First-principles data

r2SCAN gives YS2 (yttrium disulfide) [P2_1/c, no. 14] (remark: no self-trapped carrier was found) a self-trapping energy EST of a hole of 0.00 eV. r2SCAN gives rhombohedral copper scandium oxide (remark: no self-trapped carrier was found) a self-trapping energy EST of a hole of 0.00 eV. r2SCAN predicts that ordered Ge0.5Si0.5O2 [P3_121, no. 152] has a self-trapping energy EST of a hole of 0.803 eV and an ε_STH − ε_VBM of 2.15 eV. r2SCAN gives ZrSnO4 [P2/c, no. 13] a self-trapping energy EST of a hole of 0.731 eV and an ε_STH − ε_VBM of 1.93 eV. r2SCAN predicts that Cu2ZnSiTe4 [I-4] (remark: no self-trapped carrier was found) has a self-trapping energy EST of a hole of 0.00 eV. r2SCAN+rVV10 gives CdZn4Te4Se [Imm2] (remark: no self-trapped carrier was found) a self-trapping energy EST of a hole of 0.00 eV. r2SCAN+rVV10 gives CO (carbon monoxide) [Pnma, no. 62] (remark: no self-trapped carrier was found) a self-trapping energy EST of a hole of 0.00 eV. r2SCAN predicts that Ba3Ti2O7 [Fmm2, no. 42] has a self-trapping energy EST of a hole of 0.47 eV and an ε_STH − ε_VBM of 1.36 eV.